r2SCAN+rVV10 gives Br6 In2 Sn1 in #146 a magnetization M of 0.00 μB/atom.
r2SCAN+rVV10 predicts that K1 Sc3 Se4 in #194 has a magnetization M of 0.00 μB/atom.
vdW-DF-cx predicts that Ga2 Ge1 Se1 in #122 has a magnetization M of 0.00 μB/atom.
r2SCAN meta-GGA predicts that Li24 Nb7 Ni1 O28 in #1 has a magnetization M of 0.00 μB/atom.
r2SCAN meta-GGA predicts that Li2CuCoO4 in P2/m has a magnetization M of 0.00 μB/atom.
r2SCAN meta-GGA predicts that Ga1 Ir1 Ni1 in #12 has a magnetization M of 0.20 μB/atom.
r2SCAN meta-GGA predicts that Al1 Na1 Se2 in #140 has a magnetization M of 0.00 μB/atom.
r2SCAN meta-GGA gives Y4AgSe3 in Cmmm a magnetization M of 0.00 μB/atom.
r2SCAN meta-GGA gives Co1 S1 Sb1 in #198 a magnetization M of 0.00 μB/atom.
In experiments on O1 Zn1 (P63mc), the saturation moment per atom is 0.0045 μB (298 K, defect-induced magnetism, 480 nm thick film, maximum versus thickness; bulk is diamagnetic, SQUID magnetometry). B3LYP predicts that O1 Zn1 has a magnetization M of 0.00 μB/atom.
r2SCAN0 gives Hf1 O24 Sr8 Zr7 in #2 a magnetization M of 0.00 μB/atom.
r2SCAN+rVV10 gives C1 Na2 O3 in #194 a magnetization M of 0.00 μB/atom.